Simulation summary

Formula	Space group	Case	experiment	Method	Remark	Result
ThCr2Si2-type Cu2BaS2	-	(100) surface plane, d_slab = 5.8 Å	-	PBEsol	-	mean distance to the nearest neighbour 2.416 Å; distance between the film's outermost nuclei 4.301 Å; shortest distance between two atoms 2.215 Å
pseudobrookite magnesium dititanate	-	(001) surface plane, d_slab = 15.2 Å	-	rev-vdW-DF2	doubtful: it includes the strain energy of another functional's geometry	surface energy 1.3 J/m2
CdPb4STe4	#8	neutral Cd antisite on the Pb site (site 1 of 4), 30-atom supercell, elemental reference states	-	PBEsol	-	defect formation energy 0.3 eV
Mo2WSi6	#21	(001) surface plane, d_slab = 6.5 Å	-	LDA	-	surface energy 2.3 J/m2
ilmenite lithium niobate	-	(0001) surface plane, d_slab = 4.7 Å	LiNbO3 (R3c): electron affinity = 1.5 eV	optB88-vdW	-	electron affinity 2.8 eV
SnSi2Ge3	#1	neutral Sn self-interstitial, 24-atom host supercell	-	PBEsol	doubtful: the result may have an error that comes from the set-up or the analysis	largest shift of a host atom 4.031 Å
SnGe2N4	#74	C substitutional on N (next to 3 Ge and 1 Sn), 6.25% C-doped	-	vdW-DF-cx	-	net spin moment of the cell 0.998 μB; largest spin moment on one atom 0.344 μB
GaIn2Sb3	#119	-	-	PBE	-	theoretical gap between filled and empty levels 0.000 eV
Na2TaNbO6	R-3	(11-20) surface, 11.0 Å film	-	PBE	doubtful: it includes the strain energy of another functional's geometry	surface energy 0.9 J/m2
MnP-type NiSi	Pnma	(010) surface, 8.5 Å film	-	PBE	-	mean distance to the nearest neighbour 2.268 Å; distance between the film's outermost nuclei 6.647 Å; shortest distance between two atoms 2.249 Å
eta-AuSn4	Ccce	(001) surface, 6.7 Å film	-	PBEsol	doubtful	density of states within about 0.2 eV of the Fermi level 0.539 states/eV per atom
CuSe2	Pa-3	(001) surface, 6.0 Å film	-	PBE	-	density of states within about 0.2 eV of the Fermi level 0.841 states/eV per atom